Compound	Symmetry	System	Functional	Remark	Result
vacancy-compensated Mg-doped Pca2₁ Hf0.5Zr0.5O2, Mg on 3.12% of cation sites and vacancies on 1.56% of O sites	-	(111) film at +3% biaxial strain, one quasi-random Zr16Hf15MgO63 cell	r2SCAN+rVV10	-	mean Bader charge of Mg 1.77 e; mean Bader charge of Hf 2.73 e; mean Bader charge of Zr 2.69 e; mean Bader charge of O -1.36 e
tantalum carbide TaC	#225	V_Ta–Cl complex, Cl next to 5 Ta and 9 C, host C displaced off the lattice sites, including the vacancy's formation, Cl taken from Cl2 gas, removed Ta referred to the pure element	PBEsol on rescaled r2SCAN geometries	not checked against measurements	solution energy (without zero-point energy) 7.01 eV; solution energy (with zero-point energy from r2SCAN) 7.05 eV
the reaction cyclo[C(CCH)CCHCHCH]* → cyclo[C(CC)CCHCHCH]* + H* on Al/Co-terminated CoAl(110)	-	-	RPBE//rev-vdW-DF2	-	activation barrier from the adsorbed reactant 1.13 eV
the reaction NH2N* → NHN* + H* on N/Ti-terminated TiN(100)	-	-	r2SCAN+rVV10//rev-vdW-DF2	not checked against measurements	reaction energy (each species adsorbed separately) 0.22 eV